Relaxed structures from a DFT study of an O vacancy near the interface of SiO2 on Si0.75Ge0.25(001) strained to Si

They can include metastable forms and reference structures, such as a clean host or a free molecule. Learned potentials proposed many of the starting structures, and made any amorphous part.

A reaction's end (ClGe20H7O68Si113), relaxed in r2SCAN:
209
Lattice="10.8886 0 0 0 10.8886 0 0.5327 0.1803 30.2467" pbc="T T T"
O 2.785 8.171 0.108
O 8.285 2.687 0.223
Si 4.38 4.089 0.615
Si 1.618 7.08 0.55
Si 3.913 9.292 0.581
Si 1.255 1.264 0.682
Si 7.217 1.527 0.722
Si 9.115 9.087 0.741
Si 9.396 3.768 0.798
Si 7.431 7.359 0.755
Si 2.788 5.4 1.814
Si 2.81 0.018 1.932
Si 0.078 8.183 1.945
Si 5.554 8.19 1.921
Si 5.661 2.74 2.027
Si 8.297 5.504 1.961
Si 10.914 2.609 2.137
Si 8.267 10.836 2.081
Si 4.183 6.758 3.237
Si 4.196 1.379 3.304
Si 1.484 4.058 3.297
Si 1.46 9.534 3.319
Si 6.979 4.123 3.381
Si 9.688 6.787 3.362
Si 6.831 9.534 3.394
Si 9.601 1.272 3.49
Si 2.862 8.159 4.64
Si 2.864 2.745 4.691
Ge 5.519 5.43 4.726
Si 8.287 8.173 4.697
Si 8.304 2.742 4.767
Ge 0.134 5.398 4.75
Ge 0.117 10.812 4.815
Ge 5.496 10.898 4.779
Ge 1.515 1.379 6.139
Si 4.184 4.061 6.145
Ge 1.534 6.82 6.123
Ge 6.939 6.82 6.134
Si 4.15 9.483 6.134
Ge 6.928 1.394 6.167
Si 9.659 4.044 6.171
Si 9.608 9.466 6.175
Si 5.551 2.747 7.544
Si 2.872 5.434 7.537
Si 8.306 5.417 7.518
Si 11.007 8.146 7.525
Si 5.546 8.179 7.524
Si 2.845 10.861 7.528
Si 8.297 10.874 7.541
Si 11.018 2.713 7.553
Si 4.194 1.367 8.87
Si 9.645 1.356 8.919
Si 1.521 4.055 8.894
Si 6.957 4.071 8.903
Si 4.213 6.815 8.913
Si 9.659 6.78 8.88
Si 1.484 9.502 8.891
Si 6.925 9.521 8.894
Si 8.309 8.153 10.225
Si 2.898 2.729 10.275
Si 8.314 2.736 10.301
Ge 5.587 5.429 10.302
Ge 11.018 5.397 10.276
Si 2.864 8.191 10.283
Ge 5.538 10.901 10.274
Ge 11.008 10.851 10.305
Ge 1.557 1.359 11.69
Ge 6.907 1.403 11.717
Si 4.237 4.053 11.709
Si 9.678 4.055 11.716
Ge 1.534 6.78 11.688
Ge 6.996 6.824 11.71
Si 9.612 9.459 11.659
Si 4.186 9.556 11.697
Si 10.961 8.097 13.027
Si 5.584 8.232 13.02
Si 8.243 10.812 13.004
Si 11.074 2.716 13.061
Si 2.942 5.426 13.088
Si 8.362 5.427 13.113
Si 5.558 2.771 13.185
Si 2.887 10.897 13.154
Si 9.642 1.278 14.251
Si 1.453 9.419 14.337
Si 1.595 4.049 14.435
Si 4.306 6.877 14.402
Si 7.005 4.131 14.522
Si 9.677 6.793 14.525
Si 6.905 9.521 14.466
Si 4.213 1.405 14.598
Si 10.933 10.751 15.598
Si 8.415 2.643 15.699
Si 2.839 8.147 15.731
Ge 11.128 5.404 15.843
Si 8.307 8.215 15.841
Ge 5.819 5.744 15.884
Si 3.068 2.971 15.988
Ge 5.605 10.905 15.961
O 1.103 0.898 16.307
Si 10.103 3.612 17
Si 4.266 4.599 17.133
Si 9.463 9.762 17.117
Si 7.351 1.173 17.171
Si 1.855 6.561 17.157
Si 3.985 9.579 17.156
Si 0.837 1.999 17.467
O 2.344 2.622 17.48
Ge 6.997 7.188 17.571
O 3.076 5.6 17.692
O 8.415 10.912 17.675
H 3.045 10.506 17.847
O 5.11 4.011 18.4
H 9.653 3.994 18.35
O 10.054 8.98 18.436
O 6.912 2.071 18.463
O 1.148 7.206 18.475
Si 5.398 8.563 18.683
O 0.34 1.183 18.778
Si 6.433 3.458 19.144
O 7.64 4.544 19.233
Si 10.699 7.709 19.218
O 9.645 6.472 19.321
Si 8.066 6.094 19.526
O 5.97 9.909 19.459
O 4.937 7.549 19.907
Si 10.985 1.306 20.372
O 6.007 3.143 20.653
O 11.148 8.22 20.687
O 9.402 1.304 20.775
O 0.786 2.691 20.799
O 4.66 0.891 20.948
Si 5.665 10.521 20.933
O 3.387 3.152 21.023
O 7.795 6.387 21.128
O 0.747 10.866 21.052
Si 4.773 2.441 21.408
O 7.064 0.151 21.525
Si 4.682 7.783 21.501
O 1.668 5.044 21.595
Si 10.952 9.515 21.636
Si 1.927 3.428 21.669
Si 8.623 0.334 21.827
O 3.154 7.343 21.799
O 4.96 9.351 21.812
O 9.351 9.773 21.769
O 5.676 6.943 22.469
Si 2.381 6.138 22.551
Si 7.137 6.242 22.632
O 5.162 2.606 22.973
O 6.934 4.663 23.003
O 1.841 2.745 23.127
O 0.698 9.216 23.087
O 8.749 0.926 23.315
O 3.503 5.28 23.346
Cl 10.058 3.964 23.6
O 1.347 6.738 23.629
H 2.072 3.22 23.931
Si 6.148 3.53 23.866
Si 0.501 8.009 24.144
O 9.833 7.596 24.177
H 9.264 4.598 24.398
Si 8.028 1.193 24.726
O 7.159 2.557 24.662
Si 8.368 7.118 24.652
Si 3.858 5.101 24.9
O 5.262 4.317 24.969
O 7.068 10.806 25.087
O 2.647 4.193 25.498
O 8.587 5.792 25.637
O 3.963 6.55 25.585
O 7.769 8.314 25.61
O 0.992 8.469 25.606
O 9.213 1.385 25.811
H 2.575 10.438 25.831
O 5.296 8.845 25.966
Si 6.772 9.533 26.056
O 0.685 2.657 26.407
Si 1.926 9.364 26.59
Si 4.412 7.667 26.666
Si 1.967 3.549 26.82
Si 10.067 2.239 26.879
O 9.263 3.635 27.149
Si 8.885 5.219 27.145
O 3.072 8.382 27.232
O 3.085 2.625 27.535
O 5.25 4.159 27.648
O 6.898 10.145 27.57
O 0.994 10.022 27.739
O 1.57 4.776 27.787
O 10.129 6.044 27.812
O 5.273 6.857 27.791
O 5.343 1.435 27.941
O 7.529 5.442 27.988
O 10.255 1.237 28.151
Si 4.536 2.811 28.224
Si 5.951 5.472 28.315
Si 6.137 0.201 28.659
Si 11.393 5.547 28.721
Si 10.942 10.797 28.798
O 9.856 9.751 29.407
O 1.309 6.74 29.467
O 5.089 10.156 29.478
H 7.692 7.302 29.565
O 7.204 0.896 29.654
O 4.389 3.101 29.815
O 10.805 4.485 29.779
H 2.31 2.376 29.925
O 5.743 5.355 29.925
O 0.907 0.335 30.1

A reaction's end (ClGe20H7O68Si113), relaxed in r2SCAN:
209
Lattice="10.8886 0 0 0 10.8886 0 0.5327 0.1803 30.2467" pbc="T T T"
O 2.789 8.175 0.109
O 8.289 2.686 0.226
Si 4.381 4.092 0.61
Si 1.622 7.085 0.552
Si 3.921 9.293 0.577
Si 1.258 1.265 0.681
Si 7.22 1.526 0.721
Si 9.118 9.087 0.742
Si 9.396 3.769 0.804
Si 7.434 7.359 0.757
Si 2.789 5.401 1.814
Si 2.815 0.021 1.929
Si 0.081 8.185 1.947
Si 5.557 8.191 1.923
Si 5.662 2.741 2.024
Si 8.297 5.505 1.966
Si 10.916 2.608 2.139
Si 8.268 10.836 2.082
Si 4.184 6.759 3.238
Si 4.198 1.381 3.304
Si 1.485 4.059 3.297
Si 1.463 9.538 3.318
Si 6.977 4.123 3.383
Si 9.689 6.788 3.364
Si 6.833 9.535 3.396
Si 9.602 1.272 3.492
Si 2.863 8.16 4.641
Si 2.865 2.746 4.692
Ge 5.519 5.431 4.728
Si 8.288 8.174 4.699
Si 8.304 2.743 4.768
Ge 0.134 5.399 4.752
Ge 0.118 10.813 4.816
Ge 5.497 10.899 4.78
Ge 1.515 1.381 6.141
Si 4.184 4.062 6.147
Ge 1.534 6.822 6.124
Ge 6.939 6.822 6.135
Si 4.15 9.485 6.136
Ge 6.928 1.395 6.169
Si 9.658 4.045 6.173
Si 9.609 9.467 6.178
Si 5.551 2.748 7.547
Si 2.871 5.435 7.539
Si 8.305 5.419 7.52
Si 11.006 8.147 7.528
Si 5.546 8.181 7.526
Si 2.845 10.863 7.53
Si 8.296 10.875 7.543
Si 11.017 2.714 7.555
Si 4.192 1.369 8.873
Si 9.644 1.358 8.921
Si 1.519 4.057 8.897
Si 6.955 4.072 8.906
Si 4.212 6.817 8.915
Si 9.658 6.781 8.883
Si 1.483 9.504 8.893
Si 6.923 9.522 8.897
Si 8.307 8.154 10.229
Si 2.895 2.731 10.279
Si 8.312 2.738 10.304
Ge 5.585 5.43 10.305
Ge 11.016 5.397 10.279
Si 2.863 8.193 10.286
Ge 5.536 10.901 10.277
Ge 11.006 10.852 10.308
Ge 1.553 1.361 11.694
Ge 6.905 1.405 11.718
Si 4.235 4.056 11.712
Si 9.674 4.057 11.72
Ge 1.531 6.782 11.69
Ge 6.993 6.826 11.715
Si 9.61 9.461 11.662
Si 4.184 9.557 11.701
Si 10.959 8.098 13.029
Si 5.579 8.233 13.026
Si 8.239 10.814 13.007
Si 11.069 2.717 13.066
Si 2.938 5.429 13.092
Si 8.358 5.429 13.117
Si 5.556 2.773 13.188
Si 2.883 10.899 13.159
Si 9.635 1.28 14.258
Si 1.449 9.42 14.342
Si 1.591 4.052 14.438
Si 4.3 6.879 14.409
Si 7.001 4.133 14.527
Si 9.674 6.796 14.528
Si 6.901 9.525 14.469
Si 4.211 1.408 14.601
Si 10.929 10.753 15.602
Si 8.409 2.646 15.708
Si 2.834 8.149 15.74
Ge 11.123 5.405 15.846
Si 8.306 8.221 15.842
Ge 5.814 5.745 15.89
Si 3.067 2.976 15.988
Ge 5.601 10.908 15.965
O 1.103 0.904 16.3
Si 10.101 3.614 17.006
Si 4.26 4.603 17.14
Si 9.459 9.766 17.124
Si 7.343 1.176 17.181
Si 1.847 6.563 17.165
Si 3.982 9.582 17.163
Si 0.838 2.001 17.464
O 2.344 2.623 17.481
Ge 6.996 7.189 17.568
O 3.068 5.603 17.701
O 8.411 10.916 17.683
H 3.043 10.508 17.856
O 5.096 4.01 18.412
H 9.655 3.994 18.359
O 10.042 8.98 18.446
O 6.9 2.07 18.475
O 1.133 7.2 18.485
Si 5.402 8.565 18.684
O 0.349 1.177 18.773
Si 6.423 3.461 19.153
O 7.63 4.545 19.231
Si 10.684 7.709 19.228
O 9.632 6.47 19.344
Si 8.046 6.098 19.529
O 5.983 9.91 19.457
O 4.942 7.555 19.913
Si 10.994 1.297 20.365
O 6.002 3.158 20.667
O 11.134 8.216 20.699
O 9.411 1.3 20.759
O 0.814 2.675 20.794
O 4.669 0.901 20.929
Si 5.672 10.528 20.925
O 3.393 3.155 21.104
O 7.739 6.405 21.115
O 0.755 10.858 21.05
Si 4.789 2.434 21.433
O 7.07 0.154 21.527
Si 4.69 7.797 21.506
O 1.647 5.04 21.62
Si 10.955 9.515 21.648
Si 1.919 3.407 21.707
Si 8.628 0.349 21.827
O 3.159 7.341 21.793
O 4.945 9.372 21.802
O 9.359 9.789 21.799
H 10.764 4.952 22.257
O 5.674 6.984 22.497
Si 2.401 6.144 22.561
Si 7.128 6.249 22.645
Cl 9.732 4.43 22.841
O 5.183 2.556 22.998
O 6.838 4.679 22.999
O 0.72 9.212 23.089
O 1.731 2.787 23.179
O 8.754 0.983 23.299
O 3.511 5.273 23.348
O 1.342 6.727 23.621
Si 6.136 3.523 23.886
H 2.045 3.237 23.972
Si 0.505 8.009 24.15
O 9.839 7.61 24.173
Si 8.042 1.21 24.724
O 7.188 2.584 24.672
Si 8.384 7.091 24.651
Si 3.857 5.101 24.91
O 5.229 4.272 24.997
O 7.09 10.817 25.078
O 2.623 4.223 25.502
O 8.596 5.8 25.648
O 3.984 6.557 25.575
O 7.778 8.316 25.586
O 1.014 8.456 25.607
O 9.241 1.397 25.792
H 2.583 10.435 25.837
O 5.31 8.854 25.96
Si 6.792 9.534 26.041
O 0.688 2.673 26.4
Si 1.941 9.356 26.595
Si 4.435 7.671 26.661
Si 1.971 3.557 26.829
Si 10.075 2.243 26.882
Si 8.895 5.216 27.133
O 9.269 3.629 27.165
O 3.092 8.378 27.232
O 3.1 2.628 27.517
O 6.912 10.151 27.557
O 5.265 4.16 27.652
O 1.005 10.007 27.744
O 1.587 4.768 27.817
O 10.144 6.037 27.808
O 5.296 6.856 27.782
O 5.351 1.435 27.941
O 7.549 5.432 28.002
O 10.271 1.229 28.142
Si 4.546 2.813 28.22
Si 5.971 5.472 28.316
Si 6.148 0.199 28.652
Si 0.508 5.549 28.73
Si 10.951 10.79 28.798
O 9.861 9.75 29.408
O 1.31 6.748 29.471
O 5.102 10.151 29.473
H 7.695 7.304 29.567
O 7.213 0.894 29.651
O 4.388 3.104 29.811
O 10.808 4.494 29.793
H 2.309 2.377 29.922
O 5.745 5.36 29.926
O 0.914 0.332 30.099

A reaction's end (ClGe20H7O68Si113), relaxed in r2SCAN:
209
Lattice="10.8886 0 0 0 10.8886 0 0.5327 0.1803 30.2467" pbc="T T T"
O 2.896 8.205 0.192
O 8.41 2.723 0.257
Si 1.334 1.279 0.708
Si 4.434 4.111 0.685
Si 1.753 7.106 0.654
Si 7.521 7.385 0.746
Si 9.228 9.102 0.713
Si 4.007 9.339 0.658
Si 7.317 1.591 0.768
Si 9.538 3.757 0.889
Si 2.862 5.408 1.902
Si 5.649 8.201 1.945
Si 2.869 0.044 1.984
Si 8.386 5.528 1.955
Si 0.153 8.208 1.977
Si 5.739 2.77 2.069
Si 8.35 10.844 2.07
Si 0.097 2.558 2.228
Si 4.257 1.411 3.332
Si 1.536 4.058 3.343
Si 4.262 6.782 3.276
Si 7.052 4.164 3.396
Si 9.743 6.813 3.377
Si 1.513 9.561 3.357
Si 6.908 9.556 3.4
Si 9.639 1.25 3.544
Si 2.917 2.759 4.725
Si 2.909 8.173 4.657
Si 8.336 8.19 4.711
Si 8.342 2.753 4.78
Ge 0.167 5.407 4.764
Ge 5.582 5.449 4.752
Ge 5.549 10.908 4.779
Ge 0.158 10.808 4.861
Ge 1.561 6.837 6.125
Ge 6.976 6.851 6.148
Si 4.184 9.509 6.133
Ge 1.546 1.401 6.155
Ge 6.952 1.415 6.172
Si 4.223 4.086 6.16
Si 9.684 4.061 6.179
Si 9.635 9.473 6.202
Si 5.567 2.756 7.548
Si 8.322 5.431 7.518
Si 2.888 5.45 7.536
Si 0.135 8.146 7.533
Si 5.56 8.201 7.521
Si 2.867 10.874 7.526
Si 8.308 10.889 7.541
Si 0.144 2.73 7.555
Si 4.196 1.386 8.866
Si 9.647 1.377 8.908
Si 1.523 4.079 8.888
Si 6.959 4.09 8.892
Si 4.211 6.845 8.898
Si 9.662 6.791 8.88
Si 1.492 9.518 8.877
Si 6.923 9.543 8.887
Si 8.294 8.165 10.206
Si 2.885 2.745 10.257
Si 8.302 2.75 10.283
Ge 11.004 5.404 10.271
Ge 5.575 5.451 10.268
Si 2.846 8.201 10.271
Ge 5.526 10.911 10.264
Ge 11.002 10.863 10.276
Si 9.594 9.482 11.619
Ge 1.526 1.381 11.66
Ge 6.884 1.426 11.69
Si 4.208 4.096 11.664
Si 9.646 4.068 11.699
Ge 1.493 6.805 11.674
Ge 6.967 6.838 11.682
Si 4.154 9.572 11.672
Si 11.027 2.718 13.034
Si 10.902 8.115 13.005
Si 5.534 8.231 12.981
Si 8.227 10.83 12.957
Si 5.522 2.816 13.12
Si 2.887 5.435 13.054
Si 8.316 5.439 13.085
Si 2.837 10.911 13.114
Si 9.599 1.291 14.238
Si 1.381 9.451 14.302
Si 1.524 4.063 14.397
Si 4.228 6.89 14.358
Si 6.879 9.527 14.378
Si 4.157 1.467 14.497
Si 6.952 4.144 14.488
Si 9.604 6.808 14.502
Si 10.848 10.742 15.599
Si 8.371 2.669 15.674
Si 2.762 8.176 15.678
Ge 5.603 0.099 15.77
Ge 11.062 5.422 15.805
Ge 5.706 5.722 15.824
Si 8.193 8.202 15.815
Si 2.978 2.97 15.932
O 0.98 0.866 16.382
Si 3.932 9.761 16.895
Si 10.044 3.635 16.99
Si 7.281 1.177 17.095
Si 4.143 4.596 17.076
Si 1.764 6.598 17.127
Si 9.354 9.733 17.091
O 2.279 2.617 17.433
Si 0.766 2.014 17.503
Ge 6.799 7.181 17.489
O 2.964 5.604 17.632
H 3.021 10.693 17.612
O 8.325 10.911 17.625
H 9.549 4.029 18.321
O 6.735 2.017 18.374
O 4.923 3.975 18.363
O 1.012 7.189 18.443
O 9.934 8.971 18.427
Si 5.157 8.674 18.453
O 11.219 1.281 18.876
Si 6.215 3.362 19.104
O 7.424 4.456 19.192
O 9.474 6.426 19.175
Si 10.544 7.662 19.18
Si 7.888 6.027 19.336
O 4.127 7.818 19.411
O 5.841 9.831 19.417
Si 10.833 1.22 20.442
O 5.718 2.909 20.559
O 9.216 1.129 20.681
O 10.963 8.105 20.681
O 7.574 6.402 20.893
Si 4.216 7.569 21.004
Si 5.533 10.263 20.955
O 4.495 0.614 21.114
O 0.524 2.565 21.112
O 0.586 10.74 21.054
O 3.139 2.876 21.24
O 5.07 6.209 21.224
Si 4.586 2.202 21.466
O 6.91 10.81 21.593
O 2.767 7.273 21.654
O 4.909 8.915 21.651
Si 10.804 9.383 21.661
Si 8.477 0.196 21.8
O 9.213 9.651 21.795
Si 1.721 3.259 21.941
O 1.517 4.888 21.922
Si 6.468 6.035 22.041
O 6.703 4.548 22.666
Si 2.282 6.104 22.668
O 5.087 2.45 22.994
H 6.397 7.005 23.128
O 0.543 9.131 23.121
O 8.714 0.902 23.23
O 1.624 2.656 23.433
O 3.573 5.436 23.392
Cl 8.997 7.029 23.378
Si 6.102 3.477 23.734
O 1.435 6.805 23.856
H 2.049 3.124 24.158
Si 0.956 8.254 24.406
O 7.224 2.615 24.51
Si 8.098 1.264 24.668
O 5.327 4.306 24.892
Si 3.964 5.158 24.928
O 7.197 10.887 25.176
O 2.047 9.082 25.253
Si 9.16 7.421 25.364
O 2.754 4.252 25.532
O 10.662 7.983 25.492
O 9.324 1.564 25.681
O 4.141 6.557 25.694
O 5.615 8.786 25.944
O 8.905 5.975 26.033
O 8.183 8.55 25.97
Si 6.988 9.629 26.178
O 0.803 2.697 26.37
H 3.241 10.873 26.538
Si 4.69 7.684 26.713
Si 2.472 9.64 26.722
Si 10.199 2.249 26.846
Si 2.05 3.609 26.839
O 9.461 3.627 27.306
Si 9.048 5.188 27.438
O 3.435 8.477 27.362
O 3.132 2.682 27.596
O 5.283 4.223 27.689
O 1.193 9.967 27.679
O 6.961 10.245 27.678
O 1.605 4.832 27.783
O 5.56 6.89 27.834
O 10.381 1.135 28.015
O 5.393 1.503 27.981
O 7.639 5.259 28.198
O 10.178 6.031 28.25
Si 4.584 2.872 28.273
Si 6.063 5.463 28.409
Si 6.185 0.299 28.739
Si 11.122 10.757 28.725
Si 0.676 5.518 28.906
O 10.044 9.725 29.378
O 1.521 6.72 29.56
H 7.741 7.343 29.562
O 5.149 10.258 29.569
O 7.266 1.009 29.696
O 4.454 3.14 29.865
O 1.071 0.383 30.005
H 2.401 2.475 30.049
O 11.134 4.392 29.974
O 5.767 5.401 30.005

A reaction's end (ClGe20H7O68Si113), relaxed in HSE06:
209
Lattice="10.8886 0 0 0 10.8886 0 0.5327 0.1803 30.2467" pbc="T T T"
O 2.793 8.167 0.139
O 8.283 2.688 0.255
Si 4.389 4.096 0.621
Si 1.628 7.076 0.574
Si 3.919 9.287 0.606
Si 1.261 1.253 0.697
Si 7.217 1.526 0.74
Si 9.394 3.766 0.828
Si 7.443 7.357 0.786
Si 9.126 9.089 0.761
Si 2.802 5.402 1.833
Si 5.562 8.187 1.94
Si 5.658 2.737 2.037
Si 8.298 5.501 1.991
Si 0.083 8.178 1.962
Si 2.805 10.895 1.953
Si 10.921 2.602 2.149
Si 8.269 10.834 2.095
Si 4.193 1.376 3.313
Si 1.492 4.054 3.303
Si 4.189 6.759 3.254
Si 1.462 9.525 3.337
Si 6.975 4.117 3.395
Si 9.691 6.785 3.378
Si 6.837 9.531 3.406
Si 9.604 1.27 3.501
Si 2.866 2.743 4.699
Ge 5.52 5.427 4.739
Si 2.866 8.155 4.653
Si 8.29 8.172 4.706
Si 8.306 2.74 4.774
Ge 0.14 5.393 4.757
Ge 0.116 10.808 4.825
Ge 5.497 10.896 4.785
Ge 1.516 1.377 6.146
Ge 1.537 6.816 6.131
Ge 6.942 6.819 6.141
Si 4.152 9.481 6.141
Ge 6.93 1.391 6.173
Si 9.661 4.041 6.175
Si 4.184 4.058 6.154
Si 9.608 9.463 6.184
Si 5.553 2.745 7.547
Si 2.874 5.43 7.543
Si 8.309 5.414 7.52
Si 11.007 8.143 7.528
Si 5.547 8.179 7.528
Si 2.848 10.859 7.531
Si 8.297 10.871 7.545
Si 11.017 2.712 7.557
Si 4.194 1.367 8.868
Si 9.644 1.356 8.918
Si 1.521 4.053 8.895
Si 6.959 4.068 8.901
Si 4.212 6.815 8.913
Si 9.659 6.778 8.878
Si 1.485 9.498 8.889
Si 6.925 9.519 8.894
Si 8.31 8.151 10.22
Si 2.898 2.728 10.269
Si 8.313 2.735 10.298
Ge 5.588 5.428 10.296
Ge 11.019 5.397 10.273
Si 2.863 8.19 10.28
Ge 11.007 10.849 10.299
Ge 5.539 10.9 10.272
Ge 1.558 1.357 11.682
Ge 6.907 1.403 11.716
Si 4.236 4.052 11.699
Si 9.675 4.055 11.707
Ge 1.533 6.781 11.687
Ge 6.995 6.824 11.704
Si 9.611 9.457 11.651
Si 4.183 9.556 11.69
Si 11.071 2.715 13.045
Si 10.959 8.101 13.021
Si 5.578 8.232 13.009
Si 8.245 10.805 12.996
Si 2.944 5.424 13.078
Si 8.359 5.425 13.101
Si 2.885 10.895 13.146
Si 5.553 2.772 13.177
Si 9.645 1.277 14.235
Si 1.453 9.422 14.332
Si 1.592 4.046 14.414
Si 4.303 6.878 14.389
Si 7 4.132 14.506
Si 9.668 6.795 14.509
Si 6.899 9.518 14.451
Si 4.207 1.405 14.586
Si 10.927 10.752 15.587
Si 8.412 2.641 15.67
Si 2.84 8.145 15.72
Ge 11.126 5.404 15.811
Si 8.291 8.207 15.826
Ge 5.818 5.746 15.87
Ge 5.602 10.903 15.943
Si 3.056 2.97 15.969
O 1.086 0.884 16.324
Si 10.095 3.616 16.965
Si 7.349 1.175 17.145
Si 4.257 4.598 17.109
Si 1.849 6.556 17.135
Si 3.988 9.576 17.144
Si 9.448 9.756 17.089
Si 0.826 2.01 17.458
O 2.331 2.627 17.454
Ge 6.99 7.181 17.568
O 8.41 10.913 17.643
O 3.069 5.598 17.665
H 3.047 10.503 17.831
H 9.631 4.015 18.304
O 6.912 2.082 18.429
O 5.11 4.012 18.369
O 1.128 7.195 18.446
O 10.042 8.968 18.398
Si 5.392 8.561 18.68
O 0.331 1.235 18.79
Si 6.425 3.459 19.121
O 7.633 4.541 19.226
Si 10.689 7.711 19.194
O 9.634 6.479 19.323
Si 8.06 6.087 19.529
O 5.967 9.903 19.453
O 4.928 7.555 19.905
Si 10.978 1.326 20.381
O 5.988 3.14 20.623
O 11.151 8.243 20.649
O 9.399 1.312 20.788
O 0.769 2.702 20.841
O 4.664 0.885 20.931
Si 5.666 10.516 20.924
O 3.373 3.129 21.021
O 0.745 10.878 21.037
O 7.793 6.367 21.131
Si 4.767 2.431 21.39
O 7.066 0.139 21.515
Si 4.686 7.788 21.499
O 1.685 5.041 21.612
Si 10.954 9.524 21.61
Si 1.931 3.426 21.692
Si 8.621 0.328 21.825
O 3.164 7.341 21.804
O 4.955 9.356 21.805
O 9.356 9.776 21.751
O 5.692 6.968 22.464
Si 2.387 6.144 22.561
Si 7.136 6.239 22.636
O 5.165 2.593 22.949
O 6.891 4.674 23.019
O 0.701 9.219 23.057
O 1.876 2.75 23.151
O 8.739 0.903 23.319
Cl 9.971 4.027 23.424
O 3.503 5.296 23.367
O 1.343 6.752 23.622
Si 6.128 3.516 23.861
H 2.022 3.248 23.957
Si 0.504 8.029 24.129
O 9.835 7.626 24.177
H 9.369 4.636 24.389
O 7.146 2.541 24.644
Si 8.024 1.189 24.726
Si 8.383 7.122 24.658
Si 3.853 5.092 24.915
O 5.227 4.264 24.976
O 7.08 10.801 25.114
O 2.622 4.22 25.518
O 8.64 5.801 25.641
O 3.997 6.535 25.6
O 7.768 8.308 25.618
O 1.004 8.502 25.58
O 9.215 1.412 25.797
H 2.593 10.458 25.86
O 5.306 8.837 25.989
Si 6.778 9.527 26.076
O 0.685 2.664 26.416
Si 1.933 9.37 26.59
Si 4.419 7.659 26.678
Si 1.965 3.554 26.837
Si 10.067 2.24 26.882
O 9.272 3.64 27.159
Si 8.9 5.225 27.153
O 3.069 8.371 27.219
O 3.095 2.637 27.537
O 6.89 10.145 27.589
O 5.274 4.152 27.661
O 0.992 10.007 27.742
O 1.563 4.759 27.823
O 10.137 6.041 27.839
O 5.267 6.85 27.813
O 5.337 1.433 27.972
O 7.535 5.459 27.974
O 10.253 1.219 28.134
Si 4.541 2.818 28.236
Si 5.962 5.471 28.324
Si 6.136 0.201 28.682
Si 0.506 5.542 28.753
Si 10.946 10.79 28.799
O 9.869 9.749 29.428
O 1.322 6.725 29.497
O 5.098 10.159 29.511
H 7.711 7.289 29.598
O 7.203 0.899 29.672
O 4.38 3.124 29.82
O 10.798 4.495 29.814
O 5.766 5.348 29.933
H 2.35 2.365 29.961
O 0.915 0.349 30.087
